| Formula | Symmetry | System | Theory | Remark | Result |
|---|---|---|---|---|---|
| the reaction Ni(tmeda)Cl* + Al(CH3)3Cl* → Ni(tmeda)(CH3)Cl* + Al(CH3)2Cl* on Al/Ni-terminated NiAl(110) | - | tmeda: tetramethylethylenediamine | optB88-vdW//rev-vdW-DF2 | this method puts whole depositions too far uphill; a bond is so stretched that an adsorbate may be little more than its pieces | reaction energy with each species adsorbed separately 0.22 eV |
| the gas-phase reaction RuCp2 → Ru(cyclo[CCHCHCHCH])Cp + H | - | - | ωB97M-V//PBE0-D3(BJ) | not checked against measurements | enthalpy of reaction at 298 K 489.8 kJ mol⁻¹ |
| the Σ11 (554)/(-1-18)[1-10] asymmetric tilt grain boundary in bcc W | - | - | RPBE | not checked against measurements | work of separation per unit area 4.58 J/m^2 |
| quartz (silicon dioxide) | P3₂21, #154 | Pt interstitial defect, total spin moment of 0 μB in the +2 charge state and 1 μB in the +1 charge state | HSE06 | such values missed their lab check | emission FWHM at 0 K for electron capture in charge state +2 0.64 eV |
| interstitial hydrogen impurity at the (110) twin plane of NiSi (MnP prototype) | - | 1.47 solute atoms/nm² | RPBE | not checked against measurements | ΔE_seg, most stable site, referenced to the like site in bulk NiSi (negative for binding) -0.06 eV |
| Nb substituting for B in free-standing single-layer h-BN | - | - | rev-vdW-DF2 | the conduction band edge is a weakly bound state; such values missed their lab check | transition level ε(2+/+) measured down from the CBM 5.94 eV; transition level ε(+/0) measured down from the CBM 3.04 eV |
| zinc-blende gallium(III) phosphide | F-43m, #216 | H–Mg defect pair (Hᵢ–Mg_{Ga}), charge-state-specific ground-state geometry | r²SCAN | the pair may not be bound; not checked against measurements | transition level ε(0/2-) measured from the VBM 1.48 eV; pressure coefficient of ε(0/-2) − EV -18 meV/GPa; pressure coefficient of the (0/-2) transition level relative to the conduction band, as depth below the CBM -1 meV/GPa |
| unimolecular decomposition of the free MoCl₂I cation to Cl + MoClI⁺ | - | - | ωB97M-V//ωB97X-D3(BJ) | not checked against measurements | fragmentation energy at 0 K 3.53 eV |